DFT results

Q: What does r²SCAN+rVV10 give for a Cl atom (in Cl3Hf; bonded to Hf; Cl-Hf 2.32 Å) of the adsorbed product of the step HfCl4 → HfCl3* + Cl* on bare bixbyite In2O3(111) (coverage 0.56 per nm²) (remark: the product may have lower forms)?
A: The vertical distance above the highest heavy atom of the adsorbate-free surface is 3.0 angstrom.